Calculated properties

wurtzite AlN with 25% Zn and 25% Ge on the cation sublattice, zero external stress, single Al24Zn12Ge12N48 SQS cell, lowest-lying free (unconstrained) switching path found, 48-f.u. cell; r2SCAN+rVV10 (remark: not checked against measurements); ΔE_sw (switching barrier): 104.3 meV per formula unit
polar orthorhombic (Pca21) Hf0.5Zr0.5O2 with Gd on 12.5% of the cation sites and compensating vacancies on 3.12% of the O sites, (111) film under +2% biaxial strain, one quasirandom Hf14Zr14Gd4O62 supercell, lowest of the unconstrained polarization-reversal paths found, 32 f.u. reversed; PBEsol (remark: not checked against measurements; the polar phase is strongly distorted); ΔE_sw (switching barrier): 48.1 meV per formula unit
γ-InSe (R3m) with 3.12 % of the Se atoms substituted by Br, i.e. 5.3×10²⁰ Br per cm³, bulk layered crystal, periodic array of neutral dopants, site bound to 3 In within the top half of its layer (z axis), at the pristine r2SCAN+rVV10 lattice, dopant on a 3m site, spin-orbit coupling not included; LAK on r2SCAN+rVV10 geometries (remark: the same calculation in HSE06 missed its lab check; another form is close in energy, and other methods may prefer it; the sampled k-points may miss some valleys); upward shift of the absorption onset energy (pristine host, same electron density, uniform neutralising background): 0.749 eV; electron optical mass in the jellium-doped pure host at equal carrier density: 0.352 mₑ; unscreened plasma energy ħω_p of the undoped host at the same electron density in jellium: 1.44 eV
amorphous In-Ga-Zn oxide (In:Ga:Zn = 3:2:1), In atom (bonded to 5 O; to 6 O without the defect; 3.83 Å from the defect) at an O vacancy (charge 0; the missing O was bonded to 1 In and 2 Ga; nearest metals In at 1.7 Å, Ga at 1.8 Å, Ga at 2.6 Å, Ga at 3.1 Å and In at 3.8 Å); LAK on r2SCAN geometries (remark: such values missed their lab check, which had only other elements; a learned potential made the glass); ¹¹⁵In quadrupolar coupling constant C_Q: -139 MHz
TiSi2 (space group Cmcm), Sn migration by the interstitial mechanism, axes a < c < b; r2SCAN (remark: not checked against measurements); activation energy for migration in the [001] direction: 2.15 eV; migration energy in the (010) plane: 2.18 eV; migration barrier in all three dimensions: 3.22 eV; dissolution energy of Sn at the rate-limiting saddle point (reference: bulk tin): 8.08 eV
aqueous reaction HOOCCOOH + Mo(O)2(OH)(OMo(O)2(OH)) → Mo(O)2(OH)(OC(O)(C(O)(OH))) + Mo(O)2(OH)2, in pure water, 1 M undissociated molecules, continuum solvation only; r2SCAN-D4/SMD//B3LYP-D4 (remark: checked against only a few measurements); Gibbs free energy of reaction at 25 °C: 30.1 kJ/mol
hydroxylated monoclinic HfO2(-111), with 2.3 terminal OH, 2.3 bridging OH and 2.3 H2O per nm², C atom (bonded to 2 H, C and S) of intact adsorbed EtSH, coverage 0.76 per nm²; r2SCAN on r2SCAN+rVV10 geometries; net Bader charge of the carbon atom in the ground state: -0.09 e; Bader charge on core-ionised C, counting the hole's positive charge: -1.08 e; change in adsorbate Bader electron population from the ground state to the core-hole state (overestimates electron transfer): 0.15
cubic In2O3, Zn_In–N_O, charge +1, spin 1/2, on the In site with 6 O at a mean 2.19 Å, about C1 symmetry, nucleus: In with 5 O at 2.09 to 2.19 Å, 3.44 Å from the atom with the most spin; PBEsol on HSE06 geometries; indium-115 quadrupole coupling constant eQV_zz/h: 284 MHz; Voronoi atomic spin population ρ: 0.002 electrons
GaN, N_i–Fe_Ga, total spin moment of 4 μB in the 0 charge state and 3 μB in the -1 charge state; r2SCAN (remark: such energies were too low in their lab check); vertical photoionisation energy for electron release from charge state -1: 0.59 eV; vertical transition energy for radiative hole capture, initial charge state -1: 1.78 eV
Ge(100)-(2×1), with one H on each dimer atom, C atom (in C8H24N4Ta; bonded to 3 H and N; one of 8 alike) of the adsorbed product of the step Ge-H* + Ta(NMe2)5 → Ge-Ta(NMe2)4* + HNMe2, coverage 0.78 per nm²; r2SCAN ΔSCF on r2SCAN+rVV10 geometries (remark: not checked against measurements; the product may have lower forms); C 1s BE shift, ref. C bonded to 3 H and N in gaseous Ta(NMe2)5: 0.24 eV; initial-state part of the C 1s shift (relative to C bonded to 3 H and N in gaseous Ta(NMe2)5): 1.47 eV; final-state (screening) part of the C 1s shift (relative to C bonded to 3 H and N in gaseous Ta(NMe2)5): -1.23 eV
fcc Ir Σ9 (114)[1-10] symmetrical tilt grain boundary containing Zn, solute in place of Ir, solute density per area 0.8 nm⁻²; PBEsol + Landauer transport (remark: the same calculation in r2SCAN missed its lab check on pure metals' clean boundaries; a lower structure may exist; may not be converged); segregation-induced change in GB specific resistance: 0.026 fΩ m²; ASR (area-specific resistance): 0.569 fΩ m²; mean electron reflection probability: 54.0 %; specific Landauer conductance (per unit area): 0.9486 ×10¹⁵ S/m²
thermal ALD MoSi2 (substrate: hexagonal MoSi2(10-11), termination: Si, pulse order: MoOCl4, SiH3N(CH3)2), doses: 10 Pa for 2 s then 100 Pa for 10 s, with 5 s purges; a mean-field microkinetic model on RPBE//rev-vdW-DF2 (worse than guessing on published processes) (remark: this model missed its lab check; some by-products' volatility is assumed; saturation is unsure, as dense layers rebuild the surface; no growth of MoSi2, with solid MoCl2 favoured; that may be false, as this functional puts deposition too far uphill); net per-cycle Mo growth at 100 °C: -0.021 atoms/nm²; net per-cycle Si growth at 100 °C: -0.042 atoms/nm²
O-assisted acetylacetonate decomposition (acac* + O* → CH3C(O)CHC(CH2)O* + OH*) on Rh(100), acac: acetylacetonate; rev-vdW-DF2; breaking C-H bond distance at the TS: 1.41 angstrom; forming H-O bond distance at the TS: 1.20 angstrom; absolute value of the transition-state imaginary frequency, frozen slab: 1244 1/cm; q_Bader(ads) at the TS: -1.36 e; ZPVE correction to the forward barrier height: -0.13 eV
reactant-side complex (gas-phase protolysis, Sc(OH)2Cl + H2O → Sc(OH)3 + HCl), in the singlet electronic state; ωB97X-D3(BJ); Sc-Cl bond length (bond that breaks during the reaction): 2.37 angstrom; Mayer bond order of the Sc–Cl bond broken in the reaction: 0.86; H-O bond length (bond that breaks during the reaction): 0.97 angstrom; Mayer bond order of the H–O bond broken in the reaction: 0.94; d(Sc–O) for the bond formed by the reaction: 2.24 angstrom; Mayer bond order of the new Sc–O bond made by the reaction: 0.34
dissociation of adsorbed CH2NC into adsorbed CHNC and H on the Al/Ru-terminated RuAl(110) surface; rev-vdW-DF2 (remark: the barrier may be far too high, as the path may not begin at the reactant's lowest pose); breaking C-H bond distance at the TS: 1.46 angstrom; absolute value of the transition-state imaginary frequency, frozen slab: 750 1/cm; q_Bader(ads) at the TS: -0.76 e; ZPVE correction to the forward barrier height: -0.14 eV
Ru (space group P63/mmc), ordered alloy with Ag on 1 of 16 Ru sites, neutral Ru15Ag cell of symmetry P-6m2, in tension along [0001], other stresses relaxed; PBEsol (remark: not checked against measurements; earlier instabilities weren't tested; the pure host has one before its peak); ideal strength in tension (first peak of the true stress vs. strain curve): 34.7 GPa; critical engineering strain ε_c at peak tensile stress: 15 %; change in ideal tensile strength relative to the pure host: -27.2 %
β-Si3N4(0001) surface terminated with 6.0 NH2 and 6.0 NH per nm², band of the wag of NH2 bonded to Hf and Si (mixed with the Si-N stretch of NH2 bonded to Hf and Si; the 4th highest in wavenumber of 4 such; one mode per cell) at the reacting site after the step N-H* + HfI4 → N-HfI3* + HI, cell area 1.5 nm²; PBEsol (remark: such values missed their lab check in r2SCAN+rVV10; the product may have lower forms; less sure, as it couples to atoms that were held); harmonic vibrational wavenumber ν̃: 748 1/cm
non-crystalline Ta3N5, reaction Ta-N + H2S → Ta-SH + H-N of one molecule with one Ta-N bond, at one 1.94 Å bond selected for low product energy, attacked Ta coordinated by 5 N, leaving N by 3 Ta, Ta–N–Ta angles of 100° and 102° to the breaking bond; r2SCAN+rVV10 (remark: a learned potential made the glass; other bonds change too; the molecule falls apart with no barrier; the attacked bond doesn't fully break); zero-point energy correction to the reaction energy (relative to the free gas and the empty glass): 0.17 eV
Σ7(321)[-111] symmetric tilt GB of CsCl-type NiAl with Co replacing Al, 1.09 solute atoms/nm²; PBEsol + Landauer transport (remark: the same calculation in r2SCAN missed its lab check on pure metals' clean boundaries; what a magnetic solute adds depends strongly on the functional; may not be converged); spin-up specific resistance: 1.40 fΩ m²; AR_↓: 1.70 fΩ m²
the gas-phase protolysis Ni(CH2CHCH2)Cp + HBr → NiCpBr + CH3CHCH2; ωB97X-D3(BJ); reaction entropy ΔS_r (298 K, 1 bar): 45.8 J/(mol K); zero-point energy correction to the reaction enthalpy: 8.6 kJ/mol
the reaction Si2Cl6* → 2 SiCl3* on Si-terminated NbSi2(10-12) precovered with 5.2 I per nm², 1.53 nm² cell; optB88-vdW//rev-vdW-DF2 (remark: the same calculation in rev-vdW-DF2 missed its lab check on clean surfaces' barriers; the clean surface's value is doubtful; only an estimate, as no saddle converged; it binds differently on the clean surface); change in apparent activation energy relative to the clean surface, both measured from the gas phase: 1.30 eV
(101) face of alpha-cristobalite SiO2 carrying 4.9 hydroxyls per square nanometre as single silanols, C atom (in C12H30HfN3; bonded to 2 H, N and C; one of 6 alike) of the adsorbed product of the step O-H* + Hf(NEt2)4 → O-Hf(NEt2)3* + HNEt2, adsorbed at an areal density of 0.61/nm²; r2SCAN ΔSCF on r2SCAN+rVV10 geometries (remark: not checked against measurements; the product may have lower forms); core-level C 1s binding-energy shift (relative to C bonded to 2 H, N and C in gaseous Hf(NEt2)4, a mean over 8 such atoms): -0.15 eV; initial-state part of the C 1s shift (relative to C bonded to 2 H, N and C in gaseous Hf(NEt2)4, a mean over 8 such atoms): 0.41 eV; final-state (screening) part of the C 1s shift (relative to C bonded to 2 H, N and C in gaseous Hf(NEt2)4, a mean over 8 such atoms): -0.56 eV
polar orthorhombic (Pca21) ZrO2 with Ho on 12.5% of the cation sites and compensating vacancies on 3.12% of the O sites, fully relaxed, single Zr28Ho4O62 SQS; PBEsol (remark: not checked against measurements; a more distorted form of the stress-free polar phase is lower); ε_∞ (mean): 5.30
elementary step SiH4* → SiH3* + H* on NiSi(111) (Ni/Si termination, Cl precoverage 6.9 nm⁻²), surface cell area 1.16 nm²; harmonic transition-state theory on r2SCAN+rVV10//rev-vdW-DF2 (remark: the same calculation in rev-vdW-DF2 missed its lab check on clean surfaces' barriers; any barrier to entering the layer is left out); base-10 logarithm of the reaction probability per incident gas molecule at 300 °C, if not blocked by the layer: -3.1